orthorhombic Ru3Ni [Pmm2, no. 25] / LAK / average DOS within approximately ±0.2 eV of the Fermi level: 0.975 states/eV per atom / ⟨v_F⟩: 3.672 10⁵ m/s
Zr4PSe5 [C2/m], +0.8% biaxial strain in the (001) plane / HSE06 / average DOS within approximately ±0.2 eV of the Fermi level: 0.236 states/eV per atom / strain energy E_s: 1.514 meV per atom / mean in-plane stress (negative in compression): 1.286 GPa
orthorhombic BaCa2Al [Cmcm, no. 63] / r2SCAN-L / average DOS within approximately ±0.2 eV of the Fermi level: 1.022 states/eV per atom
Y2Co3RuGe4 [P-4m2] / MS0 (remark: doubtful) / average DOS within approximately ±0.2 eV of the Fermi level: 0.430 states/eV per atom
FeV2TeSe5 [Cm] / vdW-DF2 / average DOS within approximately ±0.2 eV of the Fermi level: 0.484 states/eV per atom / spin polarisation of the electronic states near the Fermi level: -37.24 % / largest single-site spin moment (m_max): 2.218 Bohr magnetons
RuPd3 [Pm-3m], on the lattice of FePd3 / PBEsol / average DOS within approximately ±0.2 eV of the Fermi level: 1.500 states/eV per atom
tetragonal Mg2ZrNi4Ge [P4/mmm, no. 123], on the lattice of Mg2ZrRh4Ge / r²SCAN / average DOS within approximately ±0.2 eV of the Fermi level: 0.658 states/eV per atom
ScTe [P63/mmc], -1% biaxial strain in the (0001) plane / LDA (VWN) / average DOS within approximately ±0.2 eV of the Fermi level: 0.620 states/eV per atom